Simulation summary

Task: estimate the LAK on r²SCAN geometries result for heavily germanium-doped 3C-SiC (F-43m, doping concentration 1.8×10²¹ cm⁻³, 3.7% C-site substitution) (non-SOC calculation, ordered array of neutral impurities, host at its undoped r2SCAN lattice constants) (remark: not checked against measurements; the valence band edge is ill-defined).
Answer: calculated mean energy of the Ge p level in the gap (above the valence band edge) 0.35 eV, calculated bottom of the Ge p level in the gap (above the valence band edge) -0.79 eV, calculated top of the Ge p level in the gap (above the valence band edge) 0.84 eV, occupancy of the Ge p level in the band gap 100 % and share on Ge of the Ge p level in the gap 28 %